Simulation summary

- MgZn4Te3Se2 (space group P1): r2SCAN meta-GGA hole mass (harmonic mean over directions) 0.330 m_e, highest zone-centre vibration of the computed cell 285.9 cm⁻¹, energy of mixing from MgZn4Se5 and MgZn4Te5 in the I-4 structure 21.60 meV/atom
- Ta3CrRu4 (space group Im-3m): PET-OMat-S (machine-learned potential) shear modulus (Hill average) 51.06 GPa, Young's modulus (Hill average) 142.4 GPa, elastic constant C11 251.8 GPa, elastic constant C12 212.5 GPa, elastic constant C44 94.66 GPa, Poisson's ratio (Hill average) 0.395
- Pb2Se3S (space group Fmm2): r2SCAN meta-GGA formation energy -0.41 eV per atom
- AgCuIn2S2Te2 (space group C2): PET-OMAD-S+D3(BJ) (machine-learned potential) formation energy -0.28 eV per atom
- Hf2PtS6 (space group P-3m1), +1% uniaxial strain along [11-20]: rVV10 computed smallest direct gap 1.299 eV
- TiTaAlC (space group P6_3mc): BEEF-vdW volume 14.1 Å³ per atom
- IrZnIn2 (space group P63/mmc): HSE06 hybrid DFT volume 18.4 Å³ per atom
- CdZn2S2Se (space group R3m): r2SCAN meta-GGA volume 22.4 Å³ per atom
- 2H-WS2 (space group P63/mmc), +2% uniaxial strain along [1-100], other dimensions held: r2SCAN+D3(BJ) energy relative to the unstrained cell 5.397 meV/atom, uniaxial stress, positive in tension 4.836 GPa
- TiPd2Cu (space group I4/mmm), on the lattice of HfPd2Cu: vdW-DF3-opt2 computed band gap 0.00 eV
- ZnPbAs2 (space group I-42d), at 2 GPa: r2SCAN+rVV10 volume 25.4 Å³ per atom
- rutile molybdenum(IV) oxide (space group P4_2/mnm), +3.6% shear strain between [110] and [001]: PBEsol+SOC magnetic moment 0.64 μB per atom
- InGaAl2Sb4 (space group Pmm2): MS1 electron effective mass 0.13 electron masses
- Zn4SSe2Te (space group P-4m2): GGA-PBEsol formation energy -0.61 eV per atom
- ZnAlAsSe (space group R3m), -0.5% biaxial strain in the (0001) plane: PET-OMAD-S (machine-learned potential) volume 22.4 Å³ per atom
- Hf2WAu (space group P4/mmm): HSE06 hybrid DFT volume 19.0 Å³ per atom